Computed values

[r²SCAN with HSE06's shift] glassy Zn0.57Ga0.43O1.21 (remark: a learned potential made the glass): optical constant n at 633 nm = 1.952
[r²SCAN with HSE06's shift] glassy Sn0.79Si0.13Zn0.08Ox (remark: a learned potential made the glass): optical constant n at 633 nm = 1.989